At the DFT (PBEsol) level, a neutral interstitial O atom (O$_\text{i}$) in Zr$_{8}$CN$_{7}$ (space group P4/mmm, no. 123) (32-atom cell, chemical potentials of the pure elements) shows a formation energy of -0.02 eV.